RPBE//rev-vdW-DF2 gives CH3C(C)CHC(C)CH3* → CH3C(C)CH* + CH3CC* on Ru(0001) an E_a from the adsorbed reactant of 1.47 eV.